1. Ca1 Mg1 O7 Si2 Sr1 (P21): r²SCAN calculated density 3.34 g/cm3, energy relative to the most stable decomposition products 11 meV per atom, cohesive energy E_c 6.13 eV atom⁻¹
2. Fe3 Pb1 Si2 (P6/mmm): r²SCAN r²SCAN-calculated μ_0M_s 0.00 T
3. Al3 Ir2 Sr1 (P6/mmm): r²SCAN net magnetic moment μ 0.00 Bohr magnetons per atom
4. Zr4CuGe (P4/mcc): r²SCAN calculated electronic band gap 0.00 eV
5. Cu1 Mg2 O3 (Immm): r2SCAN+U enthalpy of formation -2.24 eV atom⁻¹
6. rhombohedral BiFeO3 (R3c): r²SCAN rigidity modulus 37 GPa, Young's modulus E 99 GPa
7. O2 Rb1 Sc1 (P63/mmc): diffusion Monte Carlo on cohesion (with LDA's fixed nodes) diffusion Monte Carlo cohesive energy 5.53 eV atom⁻¹
8. Ba1 P2 Pd2 (P4/mmm): r²SCAN enthalpy of formation -0.90 eV atom⁻¹